Calculated properties

GGA-PBEsol run on ordered Si0.5Sn0.5 (space group P63mc), (10-10)-oriented surface, H-capped slab of thickness 3.7 Å finished: E_vac − E_VBM = 4.9 eV